Simulation summary

* alpha-Al2O3 in R-3c, Ag on Al's site, charge 0, spin 1, about C3 symmetry, nucleus: Al with 6 O at 1.82 to 1.99 Å, 3.25 Å from the atom with the most spin, mean of 3 alike: r2SCAN on HSE06 geometries (remark: the isotropic part lacks core polarization) ²⁷Al isotropic hyperfine coupling constant -2.82 MHz, ²⁷Al dipolar hyperfine coupling b (A_∥ = a_iso + 2b) 0.37 MHz
* wurtzite AlN in P63mc, Ge–Zn complex (Ge_Al–Zn_Al), charge -1, spin 1/2, about C1 symmetry, nucleus: Al with 4 N at 1.84 to 1.90 Å, 3.21 Å from the atom with the most spin: r2SCAN on HSE06 geometries (remark: this charge is never the stable one; the isotropic part lacks core polarization) ²⁷Al isotropic hyperfine coupling constant 22.8 MHz, ²⁷Al dipolar hyperfine coupling b (A_∥ = a_iso + 2b) 2.11 MHz